First-principles data

Within the study of adsorption in HSE06+D4 (starting from r2SCAN+rVV10's structures), the (001) surface of CuGa5Se8 [P-42m] is found to have an adsorption energy of CO by HSE06+D4 of -0.68 eV. The (01-12) surface of delafossite LaCuO2 [R-3m] was studied in the study of adsorption in HSE06+D4 (starting from r2SCAN's structures), where its adsorption energy of CO by HSE06+D4 equals -0.38 eV. The (110) surface plane of silver scandium indium sulfide AgSc$_4$InS$_8$ [F$\bar{4}$3m] was studied in the study of adsorption in HSE06+D4 (starting from r2SCAN's structures), where its adsorption energy of CO by HSE06+D4 equals -0.71 eV. Within the study of adsorption in HSE06+D4 (starting from r2SCAN's structures), the (100) surface plane of Pt$_2$I$_3$Cl [P2$_1$] is found to have an adsorption energy of CO by HSE06+D4 of -0.07 eV.